Computed values

According to PET-OMat-S (machine-learned potential), the Cu1 Li1 O1(100) surface [No. 139] (8.5 Å thick film) has a surface energy of 2.3 J m⁻².

At the PET-OMAD-S (machine-learned potential) level, the (100) surface of PdNiGe [P4/nmm] (3.6 Å film) shows a surface energy of 1.6 J m⁻².

At the PET-OMat-S (machine-learned potential) level, the Cd1 Li3(110) surface [No. 225] (7.0 Å thick film) shows a surface energy of 0.6 J m⁻².

At the r2SCAN level, the (101) surface of LaRu2P2 [I4/mmm] (11.4 Å film) (remark: doubtful: it includes the strain energy of another functional's geometry) shows a surface energy of 1.6 J m⁻².

According to MACE-MPA-0 (machine-learned potential), the Al1 Lu1 Ni1 Re1(110) surface [No. 216] (6.7 Å thick film) has a surface energy of 1.5 J m⁻².

At the revPBE level, the (10-11) surface of ilmenite CdTiO3 [R-3] (8.7 Å film) (remark: doubtful: it includes the strain energy of another functional's geometry) shows a surface energy of 0.9 J m⁻².

According to r2SCAN, the L10 NiCu(110) surface (10.5 Å thick film) (remark: doubtful: it includes the strain energy of another functional's geometry) has a surface energy of 2.2 J m⁻².

At the PBE level, the Pd1 Si2 Ti1(100) surface [No. 31] (3.9 Å thick film) (remark: doubtful: it includes the strain energy of another functional's geometry) shows a surface energy of 1.3 J m⁻².

According to PBEsol, the (10-10) surface of fully lithiated graphite (LiC6) (3.7 Å thick film) has a surface energy of 3.9 J m⁻².

According to PBE+D3, the cubic Rb2Se(110) surface (11.5 Å thick film) (remark: doubtful: it includes the strain energy of another functional's geometry) has a surface energy of 0.3 J m⁻².

According to PW91, the Au1 Cu1 Sn2(010) surface [No. 44] (10.7 Å thick film) (remark: doubtful: it includes the strain energy of another functional's geometry) has a surface energy of 1.1 J m⁻².

According to PBE, the Al3 Co1 Ni2(100) surface [No. 65] (4.0 Å thick film) (remark: doubtful: it includes the strain energy of another functional's geometry) has a surface energy of 1.8 J m⁻².

At the MACE-MPA-0 (machine-learned potential) level, the B2 CoFe(110) surface (4.0 Å thick film) shows a surface energy of 2.3 J m⁻².

At the PBE level, the La1 Sb1 Te1(100) surface [No. 129] (8.7 Å thick film) (remark: doubtful: it includes the strain energy of another functional's geometry) shows a surface energy of 0.6 J m⁻².

At the PBE level, the Mo1 P1 Zr1(10-10) surface [No. 189] (17.9 Å thick film) (remark: doubtful: it includes the strain energy of another functional's geometry) shows a surface energy of 2.3 J m⁻².

At the PBEsol level, the Al1 As1 Ga2 Sb2(010) surface [No. 44] (4.2 Å thick film) shows a surface energy of 0.5 J m⁻².